Crystal  System  Functional  Result
initial intermediate in aqueous-phase Ta–O bond breaking by HF2⁻ in the TaO(OH)2–OTaO(OH)2 cluster model of Ta2O5  3 further explicit waters, etchant at 1 mol/L, a path on which the metal first binds the new group; at this point: with the bond whole and a new group other than water on the metal  B3LYP-D4/C-PCM  Ta–O distance to the leaving group 2.117 Å; angle between the newly formed bond and the leaving-group bond 84 degrees
the first intermediate in the aqueous cleavage of the Ta-O bond of TaO(OH)2-OTaO(OH)2 (a cluster model of Ta2O5) by H3PO4  4 further explicit waters, etchant at 1 mol/L, a path on which the metal first binds the new group; at this point: with the bond whole and a new group other than water on the metal  B3LYP-D4/C-PCM  Ta–O distance to the leaving group 1.868 Å
the third transition state in the aqueous cleavage of the Ta-O bond of TaO(OH)2-OTaO(OH)2 (a cluster model of Ta2O5) by HF  6 further explicit waters, etchant at 1 mol/L, a path on which the metal first binds the new group; at this point: Ta-O breaks  B3LYP-D4/C-PCM  Ta–O distance to the leaving group 3.135 Å; abs(ν_imag) 46 cm-1